At the non-SCC DFTB (tight binding) level, orthorhombic tridymite (silica) [C2221] (+2% biaxial strain in the (001) plane) shows a lowest zone-center optical phonon frequency (negative if imaginary) of 52.88 cm⁻¹.
According to SevenNet-0 (machine-learned potential), cubic Al3BSb4 [P-43m] (-1% uniaxial strain along [001]) has an E_strain of 0.244 meV/atom and a uniaxial stress (tension positive) of -0.259 GPa.